DFT results

According to optB88-vdW, orthorhombic HfNb2Zr3GeSi2 [Amm2] has a theoretical energy band gap of 0.00 eV.